DFT results

Calculations on Ba2HfS4 (space group I4/mmm) with PBEsol yield a theoretical band gap Eg of 0.68 eV.
Calculations on MoN6W2 (space group C222, #21) (1.5 GPa) with LDA yield a theoretical band gap Eg of 0.70 eV.
With OFR2, we obtain for SSi (space group Cmc21, #36) ((010) biaxial strain, ε = +3%) a theoretical band gap Eg of 0.00 eV.
With PBEsol, we obtain for NbS (space group P-6m2, #187) ((10-10) biaxial strain, ε = -1%) a theoretical band gap Eg of 0.00 eV.